First-principles data

crystal; method; remark; calculated band gap of the dielectric [eV]
Al0.8Nd0.2O1.5/GaN interface; dielectric-dependent PBE0; "a learned potential made the glass; 4f levels left out"; 6.72
Al2Zr2O7/GaN interface; dielectric-dependent PBE0; a learned potential made the glass; 6.33